Simulation summary

Compound  Space group  Method  E_form [eV/atom]
orthorhombic GaRbH₂  Pnma  DFT (r2SCAN)  -0.30
trigonal Cu₄Sr₇S₄  P-3m1  DFT-PBE  -1.18